Calculated properties

BaPt2P3 (P21/c), Pd substituting for Pt (site 1 of 3), 1 in 8 | DFT (r2SCAN) | substitution energy E_sub 0.63 eV
VCoNi2Si5(100) surface (Imm2, orthorhombic), d_slab = 5.7 Å | vdW-DF3-opt2 (remark: doubtful: it includes the strain energy of another functional's geometry) | surface energy γ 1.94 J m⁻²
Pt2Pd4B (Fddd, orthorhombic) | DFT (r2SCAN) | DOS within ~0.4 eV of EF 0.913 states/eV per atom
CdHg2SeTe2 (Cmc21) | PET-MAD-S 1.6 (machine-learned potential) | bulk modulus B 41 GPa
NbPdSi (P-62m) | DFT (LDA) (remark: doubtful: it includes the strain energy of another functional's geometry) | formation enthalpy -0.69 eV/atom
Pt4Ni3Ga(100) surface (I4/mmm, tetragonal), d_slab = 9.6 Å | DFT (r2SCAN) | net magnetization 0.45 μB/atom
ZnIn2SnSb4(100) surface (I-42m, tetragonal), d_slab = 6.4 Å | DFT (r2SCAN) | ionization potential 5.01 eV
Ti3Hf2C2N3 (C2, monoclinic), Ge-for-C substitution (Ge_C) (next to 2 Hf and 4 Ti), 1 of 10 replaced | hybrid DFT (HSE06) | DOS within ~0.4 eV of EF 0.282 states/eV per atom